titanium disulfide in No. 136, under 6 GPa
functional: optB86b-vdW
density of states within about 0.2 eV of the Fermi level: 0.153 states/eV per atom